According to r2SCAN+rVV10, the reaction AsH3(g) → AsH2* + H* (dissociative adsorption) at facing atoms of two dimer rows (bare Si and bare Si) on bare Si(001)-2×1 surface (surface cell area 2.36 nm²) (remark: not checked against measurements) has an adsorption energy before reaction (negative if bound) of -1.01 eV. At the ωB97M-V//r2SCAN+rVV10 level, the reaction O-H* + Si(nPr)(OMe)3 → O-Si(nPr)(OMe)2* + MeOH (first ligand exchange) on α-cristobalite SiO₂(101) surface with a single-silanol density of 4.9 nm⁻² (surface cell area 1.63 nm²) (remark: not checked against measurements) shows an adsorption energy before reaction (negative if bound) of -1.06 eV, a reaction energy from separated reactants to separated products of -0.82 eV, a reaction energy at the most stable site found, from separated reactants to separated products of -1.00 eV, an energy change from separated reactants to products still adsorbed on the surface of -1.23 eV and a product desorption energy of 0.41 eV.